Calculated properties

With PET-OMat-S (machine-learned potential), we obtain for BaCuP (I41md) a cell volume per atom of 23.6 Å³/atom.

Calculations on Y2ZnPt3 (R-3m) with r2SCAN meta-GGA yield a wavenumber of the lowest-lying optical phonon at the Brillouin zone centre (negative if imaginary) of 43.71 cm⁻¹.

With HSE12s, we obtain for Fe₃Cd₂Si (No. 166) (under biaxial strain of +2.4% in the (0001) plane) (remark: without LO-TO splitting) a highest optical phonon frequency at Γ of 376 cm⁻¹.

With DFT (PBEsol), we obtain for Mo₂Ti₂N₃ (No. 139) an elastic stiffness constant C33 of 672.3 GPa, an elastic stiffness constant C44 of 130.6 GPa, a ν_VRH of 0.253, a polycrystalline longitudinal elastic wave velocity v_l of 8.573 km/s, a S-wave velocity of the polycrystalline material of 4.928 km/s and a Debye characteristic temperature from elastic data of 744.6 K.

Calculations on NbRh2 (Fd-3m) with MACE-MPA-0 (machine-learned potential) yield a formation energy of -0.21 eV/atom.

Calculations on Ti2Ru3Al (P4/mmm) with DFT (PBEsol) yield an e-ph resistivity at 300 K (I ∥ ab) of 9.573 μΩ cm, a phonon-limited electrical resistivity ρ_c at 300 K of 10.22 μΩ cm, an EPC constant λ of 0.269 and an electronic mean free path at T = 300 K of 15.01 nm.

With DFT (PBEsol), we obtain for Cu₂Si (No. 189) a formation energy of -0.05 eV/atom.

With revPBE0, we obtain for HgZn3STe3 (P3m1) (+0.8% biaxial strain in the (10-10) plane) a cell volume per atom of 29.0 Å³/atom.